Zr(NMe2)4 adsorbed on hydroxylated bixbyite Y2O3(111), with 3.1 bridging OH per nm², molecular adsorbate, areal density 0.52 nm⁻² by rev-vdW-DF2//r2SCAN+rVV10 (remark: not checked against measurements) → electronic adsorption energy ΔE_ads, exothermic negative -1.96 eV